With HSE06 (relaxed in HSE06), we obtain for interstitial Cl in amorphous In-Ga-Zn-O with an In:Ga:Zn atomic ratio of 4:1:1 (at a site where it rests at charge -1 as a chloride ion, with Cl bonded to Zn at 2.47 Å, In at 2.49 Å, In at 2.75 Å, In at 2.96 Å, Fermi level at the conduction band minimum, against ½Cl2) (remark: a learned potential made the glass; not checked against measurements; one site in one model) an E$_{form}$, charge state -1 of 0.00 eV.
Calculations on the aqueous cleavage of the Si-N bond of Si(NH2)2F-NHSiH3 (a cluster model of silicon nitride) by acid hydrolysis with H3O⁺ (4 further explicit waters, etchant at 1 mol/L, associative path) with r2SCAN-D4/SMD//B3LYP-D4 (remark: this method missed its lab check; the change with temperature is unreliable; probably overstates the barrier, as another protonated group would leave first; ωB97M-V's Si-N barriers are far below those from measured etch rates) yield a lg(k/s⁻¹) per bond from Eyring theory at 80 °C and c(etchant) = 1 mol/L of 8.3 and a lg(k/s⁻¹) per bond from Eyring theory at 160 °C and c(etchant) = 1 mol/L of 8.3.